Pt2Al3 (P-3m1), In substituting for Pt, 5.56% In | vdW-DF2 | density of states within about 0.4 eV of the Fermi level: 0.167 states/eV per atom
RhIrMnTa (I$\bar{4}$m2, no. 119), neutral Ir antisite on the Mn site ($\mathrm{Ir_{Mn}}$), supercell size: 32 atoms | r²SCAN (remark: doubtful: it relaxed to a cell whose proportions differ from the given one's by over 8%) | density of states within about 0.4 eV of the Fermi level: 0.492 states/eV per atom | spin polarisation near the Fermi level: -6.33 % | net spin moment of the cell: 4.315 μB | largest spin moment on one atom: 4.081 μB